Calculated properties

When Hg4Zn4SeSTe6 (space group P1) (+3.6% biaxial strain in the (001) plane) is calculated with PBEsol, the cell volume per atom is 30 Å3/atom.
When WZnAl2 (space group Pmm2) is calculated with MS-PBEl, the cell volume per atom is 15 Å3/atom.
When Pd5Pt (space group P-62m, No. 189) is calculated with PET-OMat-S (machine-learned potential), the cell volume per atom is 15 Å3/atom.
When Ni3AuN (space group Pm-3m) is calculated with PBEsol, the cell volume per atom is 11 Å3/atom.